We ran rev-vdW-DF2 on adsorbed CCHCHCHCC on Mo(111) and found that its shortest C-Mo distance (adsorbate C, surface Mo) is 2.08 angstrom, its longest C-C bond length in the adsorbate is 1.45 angstrom and its largest C-H bond length inside the adsorbate is 1.10 angstrom.
When cyclo[CH2CHCHCHCHCH] adsorbed on Mo/N-terminated β-Mo2N(001) is calculated with rev-vdW-DF2, the shortest C-Mo distance (adsorbate C, surface Mo) is 2.23 angstrom, the shortest H-Mo distance (adsorbate H, surface Mo) is 1.99 angstrom, the longest C-C bond length in the adsorbate is 1.52 angstrom and the C-H bond length of the adsorbed species is 1.15 angstrom.